Within SevenNet-0 (machine-learned potential), N at the O position (next to 3 Mg and 3 Zn) in MgZnO2 (space group C2/m, No. 12) (1 in 16) is found to have a ΔE_sub of 4.16 eV. Ba at the Cs position in Cs2SeBr6 (space group Fm-3m, No. 225) (1 in 8) was studied in r²SCAN (remark: doubtful), where its ΔE_sub equals -1.73 eV.